formula & symmetry & functional & shear modulus [GPa] & Young's modulus [GPa] \\
\hline
BeCdSi$_2$P$_4$ & I$\bar{4}$ & r²SCAN+rVV10 & 56 & 139 \\